Compound & Symmetry & Method & Result \\
\hline
Pr2O2IBr & P4mm & r2SCAN+rVV10 shifted to the HSE06 gap & n(0) 2.09; ε$_∞$ 4.38; refractive index at 589 nm 2.15; optical birefringence (λ → ∞) 0.081; Δn(589 nm) 0.087; Abbe's number 29 \\
Ca2AlTiSi2O9F & P-1 & r2SCAN shifted to the HSE06 gap & n(0) 1.80; ε$_∞$ 3.23; refractive index at 589 nm 1.83; optical birefringence (λ → ∞) 0.083; Δn(589 nm) 0.096; Abbe's number 36 \\
Cd$_2$MnTe$_3$ & #156 & r2SCAN+rVV10 shifted to the HSE06 gap & n(0) 2.63; ε$_∞$ 6.91; refractive index at 589 nm 3.05; optical birefringence (λ → ∞) 0.017; Δn(589 nm) 0.022; threshold energy for direct absorption of 1 per micrometer 2.09 eV \\
NiSiSe & #29 & r2SCAN shifted to the HSE06 gap & n(0) 4.73; ε$_∞$ 22.4; refractive index at 589 nm 5.60; optical birefringence (λ → ∞) 0.059; Δn(589 nm) 0.634; threshold energy for direct absorption of 1 per micrometer 0.95 eV \\
LiAuGa$_2$Te$_4$ & #82 & r2SCAN+rVV10 shifted to the HSE06 gap & n(0) 3.01; ε$_∞$ 9.08; refractive index at 589 nm 3.73; optical birefringence (λ → ∞) 0.029; Δn(589 nm) 0.016; threshold energy for direct absorption of 1 per micrometer 1.58 eV \\
MnVO$_4$ & #12 & r2SCAN+U shifted to the HSE06 gap & n(0) 2.26; ε$_∞$ 5.13; refractive index at 589 nm 2.38; optical birefringence (λ → ∞) 0.166; Δn(589 nm) 0.197; Abbe's number 14 \\
Cs$_2$NaAlH$_6$ & #225 & r2SCAN shifted to the HSE06 gap & n(0) 1.84; ε$_∞$ 3.40; refractive index at 589 nm 1.90; Abbe's number 23; threshold energy for direct absorption of 1 per micrometer 4.47 eV; calculated absorption onset energy minus bandgap 1.31 eV \\
Na3TbHo2S6 & C2/m & r2SCAN shifted to the HSE06 gap & n(0) 2.22; ε$_∞$ 4.91; refractive index at 589 nm 2.32; optical birefringence (λ → ∞) 0.115; Δn(589 nm) 0.142; Abbe's number 16 \\
AcRhTcO$_6$ & #149 & r2SCAN shifted to the HSE06 gap & n(0) 3.02; ε$_∞$ 9.13; refractive index at 589 nm 1.92; optical birefringence (λ → ∞) 0.862; Δn(589 nm) 0.623; threshold energy for direct absorption of 1 per micrometer 1.29 eV \\
Ba$_4$SbPO & #107 & r2SCAN+rVV10 shifted to the HSE06 gap & n(0) 2.75; ε$_∞$ 7.54; refractive index at 589 nm 3.18; optical birefringence (λ → ∞) 0.024; Δn(589 nm) 0.374; threshold energy for direct absorption of 1 per micrometer 1.23 eV \\
BaNi$_3$FeO$_8$ & #12 & r2SCAN+U shifted to the HSE06 gap & n(0) 2.29; ε$_∞$ 5.26; refractive index at 589 nm 2.55; optical birefringence (λ → ∞) 0.420; Δn(589 nm) 0.599; threshold energy for direct absorption of 1 per micrometer 2.31 eV \\
CaSn4Se5 & Immm & r2SCAN shifted to the HSE06 gap with spin–orbit coupling & n(0) 5.01; ε$_∞$ 25.1; refractive index at 589 nm 4.81; optical birefringence (λ → ∞) 1.038; Δn(589 nm) 0.426; threshold energy for direct absorption of 1 per micrometer 0.37 eV \\
KBaHI$_2$ & #129 & r2SCAN+rVV10 shifted to the HSE06 gap & n(0) 1.90; ε$_∞$ 3.60; refractive index at 589 nm 1.95; optical birefringence (λ → ∞) 0.012; Δn(589 nm) 0.012; Abbe's number 24 \\
Li3Cr2O5 & P-1 & r2SCAN+U shifted to the HSE06 gap & n(0) 2.24; ε$_∞$ 5.00; refractive index at 589 nm 2.53; optical birefringence (λ → ∞) 0.380; Δn(589 nm) 0.952; threshold energy for direct absorption of 1 per micrometer 2.00 eV \\
GdBiCr$_2$O$_8$ & #44 & r2SCAN+U shifted to the HSE06 gap & n(0) 2.33; ε$_∞$ 5.44; refractive index at 589 nm 2.56; optical birefringence (λ → ∞) 0.244; Δn(589 nm) 0.191; threshold energy for direct absorption of 1 per micrometer 1.95 eV \\
CsK$_2$Br$_3$ & #164 & r2SCAN+rVV10 shifted to the HSE06 gap & n(0) 1.62; ε$_∞$ 2.63; refractive index at 589 nm 1.65; optical birefringence (λ → ∞) 0.004; Δn(589 nm) 0.005; Abbe's number 38 \\